First-principles data

We ran LAK with a full core hole on r2SCAN geometries on an O atom (neighbours In at 2.15 Å (which has 5 O), In at 2.17 Å (6 O), In at 2.18 Å (5 O), Zn at 2.24 Å (5 O)) in amorphous indium zinc oxide with an atomic In:Zn ratio of 5:1 (quenched, defect-free, sample ID 1, 1 eV broadening applied, energy calibrant: measured ZnO peak) (remark: not checked against measurements; a learned potential made the glass) and found that its σ_peak (O K-edge absorption, 1st of 3 peaks) is 0.94 Mb, its O K-edge absorption cross section at the 2nd of 3 peaks is 0.80 Mb and its O K-edge XANES peak cross-section (peak 3 of 3) is 0.57 Mb.
When an O atom (neighbours Ga at 1.82 Å (which has 4 O), Zn at 1.87 Å (4 O), Zn at 1.93 Å (4 O)) in amorphous gallium zinc oxide with an atomic Ga:Zn ratio of 2:1 (quenched, defect-free, sample ID 7, 1 eV broadening applied, energy calibrant: measured ZnO peak) is calculated with LAK with a full core hole on r2SCAN geometries (remark: not checked against measurements; a learned potential made the glass), the σ_peak (O K-edge absorption, 1st of 2 peaks) is 1.32 Mb and the O K-edge absorption cross section at the 2nd of 2 peaks is 0.82 Mb.